With DFT (r2SCAN), we obtain for FeRh2Pt3 (space group P3m1) (remark: doubtful: it includes the strain energy of another functional's geometry) a formation enthalpy of -0.06 eV atom⁻¹.
With DFT (PBEsol), we obtain for CrMo2Mn6Si3 (space group C2/m) a formation enthalpy of -0.32 eV atom⁻¹.
With DFT (r2SCAN), we obtain for NbTaW4CN5 (space group Pm) a formation enthalpy of -0.60 eV atom⁻¹.
Calculations on SnGeS2 (space group R-3m) with DFT (r2SCAN) yield a formation enthalpy of -0.26 eV atom⁻¹.
With MACE-MPA-0 (machine-learned potential), we obtain for Mg2Ni2Si3 (space group C2/m) a formation enthalpy of -0.33 eV atom⁻¹.
With hybrid DFT (HSE06), we obtain for Au2Ag3NiIn2 (space group Amm2) (remark: doubtful: it includes the strain energy of another functional's geometry) a formation enthalpy of -0.06 eV atom⁻¹.
Calculations on CaLaGaPb (space group Amm2) with PET-OMat-S (machine-learned potential) yield a formation enthalpy of -0.54 eV atom⁻¹.
With r²SCAN+SOC, we obtain for ScRh4Ga3 (space group R-3m) a formation enthalpy of -0.90 eV atom⁻¹.
Calculations on SnCu2Zn3O6 (space group P31m) with DFT (PBEsol) yield a formation enthalpy of -1.09 eV atom⁻¹.
With rev-vdW-DF2, we obtain for InGaAlTe3 (space group Cm) a formation enthalpy of -0.33 eV atom⁻¹.
With DFT (PBEsol), we obtain for Ir2Ga2Sn (space group P-3m1) a formation enthalpy of -0.24 eV atom⁻¹.
With AM05, we obtain for SbNi8CuSn2 (space group P3m1) (remark: doubtful: it includes the strain energy of another functional's geometry) a formation enthalpy of -0.16 eV atom⁻¹.